Simulation summary

a-Sc2O3, reaction Sc-O + H2O → Sc-OH + H-O of one molecule with one Sc-O bond, at one 2.31 Å bond picked as typical, with the attacked Sc bonded to 7 O, and the leaving O to 4 Sc at angles of 90°, 100° and 132° to the bond, in the product / r2SCAN+rVV10 (remark: a learned potential made the glass; other bonds change too) / Sc(attacked)–O(leaving) distance: 3.52 Å / separation between the Sc under attack and the incoming molecule's O: 2.15 Å / d(O_molecule–H_transferred): 3.28 Å / distance between the leaving O and the transferred H: 0.99 Å